compound & system & functional & remark & reaction energy (electronic) [eV] & reaction Gibbs energy at 200 °C with all gaseous species at partial pressures of 1 bar [eV] & reaction Gibbs energy at 300 °C with all gaseous species at partial pressures of 1 bar [eV] & reaction Gibbs energy at 400 °C with all gaseous species at partial pressures of 1 bar [eV] \\
\hline
the reaction Ru(MeCp)2(g) + 32/3 H2(g) → Ru(s) + 19/6 C2H4(g) + 17/3 CH4(g) & - & rev-vdW-DF2 & this method missed its lab check, putting depositions too far uphill & -5.42 & -3.14 & -2.98 & -2.78 \\
reaction Co(acac)2(g) + 2 SiH3N(CH3)2(g) → CoSi2(s) + 4 C2H2(g) + 2 HCN(g) + 4 CO(g) + 11 H2(g) & acac: acetylacetonate & rev-vdW-DF2 & this method missed its lab check, putting depositions too far uphill & 19.02 & 4.58 & 2.11 & -0.38 \\
reaction 2 Zn(C2H5)2(g) + MoO2I2(g) → Mo(s) + 2 Zn(C2H5)I(g) + C2H4(g) + 2 CO(g) + 3 H2(g) & - & optB88-vdW//rev-vdW-DF2 & this method missed its lab check, putting depositions too far uphill & 3.12 & -0.74 & -1.40 & -2.06 \\
reaction Ir(EtCp)(cod)(g) + 81/2 H2O2(g) → Ir(s) + 15 CO2(g) + 51 H2O(g) & cod: 1,5-cyclooctadiene & optB88-vdW//rev-vdW-DF2 & this method missed its lab check, putting depositions too far uphill & -124.80 & -141.80 & -145.16 & -148.42 \\
the reaction Rh(EtCp)(chd)(g) → Rh(s) + chd(g) + 7/6 C6H6(g) + H2(g) & chd: 1,3-cyclohexadiene & RPBE//rev-vdW-DF2 & this method missed its lab check, putting depositions too far uphill & -0.03 & -1.72 & -2.02 & -2.32 \\
reaction 12/7 Ni2Si(s) + Ni(CH2CHCH2)Cp(g) → 1/7 Ni31Si12(s) + 11/2 C(s) + 5/2 CH4(g) & - & r²SCAN+rVV10//rev-vdW-DF2 & this method missed its lab check, putting depositions too far uphill & -4.67 & -5.41 & -5.55 & -5.68 \\
overall reaction Ni(CH₂CHCH₂)₂(g) + (2/3) Si₃H₈(g) = NiSi₂(s) + 2 CH₃CHCH₂(g) + (5/3) H₂(g) & - & rev-vdW-DF2 & this method missed its lab check, putting depositions too far uphill & -3.19 & -4.23 & -4.46 & -4.69 \\
the reaction 6 RhSi(s) + Si2H6(g) → 2 Rh3Si4(s) + 3 H2(g) & - & RPBE//rev-vdW-DF2 & not checked against measurements & -0.25 & -1.23 & -1.41 & -1.60 \\